Br4NbOTl (C2, #5), 2D form, number of layers: 1
functional: SCAN+rVV10
ionisation energy: 7.00 eV

Pd2SbTe3 (P-3, #147), tin substituting for antimony, sublattice concentration 1/6
functional: HSE12
density of states N(E) averaged over approximately EF ± 0.4 eV: 0.319 states/eV per atom

MoNbSe3Te (Pmn2_1, #31), 2D form, 2-layer-thick film
functional: vdW-DF-cx
remark: doubtful
work function φ: 5.54 eV

CCr3Ga (Cmcm, #63), (110)-oriented surface, t_film = 5.4 Å
functional: PBEsol
remark: doubtful: differences from other cells or methods may come from unequal k-meshes, smearings or other settings
maximum spin magnetic moment on a single atom: 1.253 Bohr magnetons

CrIr2Rh (Ama2, #40)
functional: r2SCAN
net magnetization: 0.31 μB per atom

Na2SnBr4 (Cmmm), In substituting for Sn, 1 in 4
functional: r²SCAN0
calculated energy gap between occupied and unoccupied states: 1.754 eV
total spin moment per cell: 1 Bohr magnetons
maximum spin magnetic moment on a single atom: 0.424 Bohr magnetons

SSe7Zn8 (P1, #1), neutral missing zinc atom (site 4 of 6), 32-atom host supercell
functional: LDA
remark: doubtful: the moment doesn't fit the electron count, so bands are partly filled on this k-mesh
total spin moment per cell: 0.647 Bohr magnetons
maximum spin magnetic moment on a single atom: 0.177 Bohr magnetons

YZnZr2 (P4mm, #99), neutral missing zirconium atom (next to 1 Y, 4 Zn and 8 Zr), 32-atom host supercell
functional: HSEsol
density of states N(E) averaged over approximately EF ± 0.4 eV: 0.757 states/eV per atom

TiPtSi (Pnma), neutral C interstitial, 24-atom cell, from the pure elements
functional: HSE06
remark: doubtful: it includes the strain energy of another functional's geometry
formation energy: 2.17 eV

MgPt6Al (P4/mmm)
functional: r²SCAN+SOC
density of states N(E) averaged over approximately EF ± 0.4 eV: 0.657 states/eV per atom

C5HfTi3W (R3m, #160), neutral titanium-on-tungsten antisite, 40-atom cell, chemical potentials of the pure elements
functional: PBEsol
formation energy: -2.06 eV

Mo4TaW (Cmmm, #65), (100)-oriented surface, t_film = 4.5 Å
functional: r2SCAN
density of states N(E) averaged over approximately EF ± 0.2 eV: 0.994 states/eV per atom

CdHgSSe (P3m1, #156), (11-20)-oriented surface, t_film = 8.5 Å
functional: HSEsol
ionisation energy: 6.31 eV

Sr2Pb4TeSe5 (C2/m)
functional: PBEsol
ΔEf: -1.00 eV atom⁻¹

S2Si (P2_1/c, #14), bismuth substituting for silicon, sublattice concentration 1/12
functional: LDA
total spin moment per cell: 0.999 Bohr magnetons
maximum spin magnetic moment on a single atom: 0.294 Bohr magnetons

AlCuMo2Ru4 (R-3m, #166)
functional: PBEsol
single-crystal elastic constant C33: 446.4 GPa
single-crystal elastic constant C44: 87.90 GPa
ν (Hill average): 0.345
polycrystalline longitudinal sound velocity: 6.211 km/s
vt (polycrystal): 3.019 km/s
θD from elastic constants: 422.4 K

Ag6Au2Sb (Immm, #71), (010)-oriented surface, t_film = 13.0 Å
functional: PBEsol
work function φ: 4.26 eV

ilmenite-type LiNbO3
functional: SG4
calculated largest gap near EF: 3.991 eV
calculated energy gap between occupied and unoccupied states: 3.991 eV
expt.: LiNbO3 (R3c): optical gap = 3.78 eV

Ru3Sc2Si3Ti (Cm, #8), arsenic substituting for silicon (next to 3 Ru, 4 Sc and 2 Ti), sublattice concentration 1/9
functional: PBEsol
remark: doubtful: it relaxed to a cell whose proportions differ from the given one's by over 8%
density of states N(E) averaged over approximately EF ± 0.4 eV: 0.433 states/eV per atom

Co3Ni5 (Pmm2, #25), neutral cobalt-on-nickel antisite (site 5 of 5), 32-atom cell, Co-rich growth conditions
functional: MACE-MPA-0 (machine-learned potential)
formation energy: -0.02 eV

1T-SiTe2 (P-3m1, #164), iodine substituting for tellurium, sublattice concentration 1/36
functional: r²SCAN+D3(BJ)
remark: doubtful
density of states N(E) averaged over approximately EF ± 0.4 eV: 0.333 states/eV per atom

Ir23Nb8Ta (P4/mmm, #123)
functional: r2SCAN
unit cell dimension a: 7.839 Å
cell parameter along the c axis: 7.788 Å

AgMgY2 (P4/mmm, #123), (110)-oriented surface, t_film = 7.8 Å
functional: HSE06
remark: doubtful: it includes the strain energy of another functional's geometry
specific surface energy: 1.05 J/m2

Pt2Se3Te (P2/m), neutral Te vacancy, 24-atom cell, from the pure elements
functional: r²SCAN+rVV10
formation energy: 1.99 eV

Al2CuRu3 (P-3m1, #164), (10-10)-oriented surface, t_film = 3.6 Å
functional: r2SCAN
specific surface energy: 2.55 J/m2

Al3IrPd2Y3 (P-62m, #189), (10-10)-oriented surface, t_film = 18.1 Å
functional: r2SCAN
density of states N(E) averaged over approximately EF ± 0.2 eV: 0.604 states/eV per atom

C2CdN2S2 (C2/c, #15)
functional: r2SCAN
mass density: 2.857 g/cm3
average nearest-neighbor distance: 1.472 Å
unit cell dimension a: 13.37 Å
b: 5.563 Å
cell parameter along the c axis: 7.179 Å
lattice parameter β (conventional cell): 95.49 °

YbCeSe3 (Cmcm), (100) surface, 8.0 Å film
functional: HSE06
calculated band gap: 0.45 eV

SrRuRhSi2 (I-4m2), (100) surface, 6.2 Å film
functional: MGGAC
work function φ: 3.88 eV

F6GaY (Fm-3m, #225), neutral missing fluorine atom, 32-atom host supercell
functional: HISS
calculated largest gap near EF: 5.717 eV
calculated energy gap between occupied and unoccupied states: 2.448 eV
total spin moment per cell: 1 Bohr magnetons
maximum spin magnetic moment on a single atom: 0.164 Bohr magnetons

Ba3GeO9Si2 (R-3m, #166)
functional: r2SCAN
mean atomic volume: 12.2 Å3/atom

Hf2Ni2Si3Zr (C2/m, #12), palladium substituting for nickel (site 1 of 2), sublattice concentration 1/12
functional: r2SCAN
unit cell dimension a: 9.878 Å
b: 3.845 Å
cell parameter along the c axis: 12.92 Å
doped-site bond distance d_avg, averaged over the 4 nearest neighbours: 2.416 Å
relative change in mean atomic volume: 0.761 %